Computed values

Crystal, Space group, Theory, ΔH_f [eV atom⁻¹]
rutile TaO2, P42/mnm, r2SCAN meta-GGA, -2.8
Li3MoCl6, "R3m, #160", r2SCAN+D4, -1.7
Sm2SnS5, Pbam, GGA-PBE, -1.4
MgHfO3, R-3, r2SCANh, -3.4